| Formula | System | Method | Remark | Result |
|---|---|---|---|---|
| oxygen vacancy (V_O) in the vicinity of the Si4O5N2/Si(001) interface | 0.3 Å into the amorphous Si4O5N2 from interface 1, total charge 0, reaction: Si-Si + NH3 → Si-NH2 + H-Si | RPBE + transition-state theory with a kT/h prefactor | one path at one site in one model; an end point may not be fully relaxed; more than one step, with one saddle converged; not checked against measurements | order of magnitude, log10(k/s⁻¹), of the forward rate with zero-point vibrational energy correction at 125 °C -10.7; order of magnitude, log10(k/s⁻¹), of the forward rate with zero-point vibrational energy correction at 400 °C -0.8; decadic logarithm of the ZPVE-corrected rate constant of the reverse reaction in s⁻¹ at 125 °C -16.7; decadic logarithm of the ZPVE-corrected rate constant of the reverse reaction in s⁻¹ at 400 °C -4.3 |
| regular network O atom close to the interface of amorphous Al2O3 on amorphous InGa3Zn2O8 | 1.2 Å into the amorphous Al2O3 from interface 2, total charge +1, reaction: O-H → H on another O, sought towards the channel's middle | r2SCAN + transition-state theory with a kT/h prefactor | one path at one site in one model; not checked against measurements | order of magnitude, log10(k/s⁻¹), of the forward rate with zero-point vibrational energy correction at 125 °C 3.5; order of magnitude, log10(k/s⁻¹), of the forward rate with zero-point vibrational energy correction at 400 °C 7.6 |